| Formula | Symmetry | Case | Method | Remark | Result |
|---|---|---|---|---|---|
| zinc-blende ZnSe | F$\bar{4}$3m | germanium incorporated on the zinc sublattice, ground-state configuration in each charge state | HSE | not checked against measurements | isotropic elastic dipole in charge state 0 (positive for lattice expansion) 6.1 eV |
| zinc-blende gallium(III) phosphide | F$\bar{4}$3m | platinum incorporated on the gallium sublattice, ground-state configuration in each charge state | HSE | the spin is unsure; not checked against measurements | isotropic elastic dipole in charge state 0 (positive for lattice expansion) -0.8 eV |
| zinc-blende indium(III) phosphide | F$\bar{4}$3m | indium self-interstitial, ground-state configuration in each charge state | r²SCAN | - | diagonal component of the isotropic elastic dipole tensor, P$_{11}$ = P$_{22}$ = P$_{33}$ (charge state +2, E$_F$ at VBM, positive for lattice expansion) 13.8 eV |
| zinc-blende gallium(III) arsenide | - | gallium self-interstitial, ground-state configuration in each charge state | DD-r²SCAN | - | diagonal component of the isotropic elastic dipole tensor, P$_{11}$ = P$_{22}$ = P$_{33}$ (charge state +1, E$_F$ at VBM, positive for lattice expansion) 9.6 eV |